* trigonal intermetallic PtCu2Al2 (P3m1), neutral Pt-site vacancy (V_Pt), 30-atom cell, from the pure elements: PBEsol formation energy 2.96 eV
* triclinic ordered Sn0.5Si2.5Ge2C (P1), neutral Si-site vacancy (V_Si) (site 4 of 5), 24-atom cell, from the pure elements: LDA (remark: doubtful: it includes the strain energy of another functional's geometry) formation energy 0.19 eV
* orthorhombic Zr3TiVN5 (zirconium titanium vanadium nitride) (Imm2), (010) surface plane, 6.7 Å film: r2SCAN (remark: not the ground state) N(E) within ~0.2 eV of EF 0.356 states/eV per atom, spin polarization P close to the Fermi level 25.68 %, maximum local spin moment 1.872 μ_B
* U2Pt2Sn (P4/mbm): PBEsol calculated density 15.44 g/cm3, average nearest-neighbour interatomic distance 2.841 angstrom, lattice constant a 7.624 angstrom, c lattice constant 3.646 angstrom, average distance from Pt to its 9 nearest neighbors 2.914 angstrom
* La4Sn2O (I4/mmm), (100) surface, 4.8 Å film: HSE12s calculated Eg 0.00 eV
* Pb3CdSn3Te7 (P1), neutral Te-on-Pb antisite (site 2 of 3), 28-atom cell: LDA calculated electronic gap between occupied and empty levels 0.104 eV
* monoclinic Hf3S3Se2Te (Cm), free-standing 2D crystal, 1 layer: LDA (remark: doubtful) CBM depth below vacuum 5.21 eV
* orthorhombic TaNbMnB4 (tantalum niobium manganese boride) (Imm2), (010) surface plane, 6.4 Å film: HSE06 (remark: doubtful) WF 4.64 eV
* (001)-oriented triclinic Cd2CuP2O8 surface (P-1), 6.5 Å film: LDA (remark: doubtful) WF 6.27 eV
* rhombohedral intermetallic BaSrPtZn (R3m): HSE06 N(E) within ~0.4 eV of EF 0.590 states/eV per atom
* hexagonal YZrB4 (yttrium zirconium boride) (P6/mmm), neutral B-site vacancy (V_B), 24-atom cell: r²SCAN+SOC N(E) within ~0.4 eV of EF 0.275 states/eV per atom
* Pt2CuAl (I4/mmm), (100) surface, 4.0 Å film: optB88-vdW N(E) within ~0.2 eV of EF 0.413 states/eV per atom